Computed values

Ru30Ta45C25 (amorphous) (melt-quenched) was studied in DFT (PBEsol) (remark: a learned potential made the glass), where its typical distance from C to the nearest atom of the same element equals 3.00 angstrom, its typical interatomic distance from carbon to the closest ruthenium equals 2.09 angstrom, its typical interatomic distance from carbon to the closest tantalum equals 2.14 angstrom, its typical distance from Ru to the nearest atom of the same element equals 2.66 angstrom, its typical interatomic distance from ruthenium to the closest tantalum equals 2.59 angstrom and its typical distance from Ta to the nearest atom of the same element equals 2.88 angstrom.
Within DFT (PBEsol), Ni72Al18C10 (amorphous) (melt-quenched, begun with parallel moments) (remark: some light atoms bonded to each other; a learned potential made the glass) is found to have a typical distance from C to the nearest atom of the same element of 3.25 angstrom, a typical interatomic distance from carbon to the closest aluminum of 3.02 angstrom, a typical interatomic distance from carbon to the closest nickel of 1.86 angstrom, a typical distance from Al to the nearest atom of the same element of 2.86 angstrom, a typical interatomic distance from aluminum to the closest nickel of 2.35 angstrom and a typical distance from Ni to the nearest atom of the same element of 2.38 angstrom.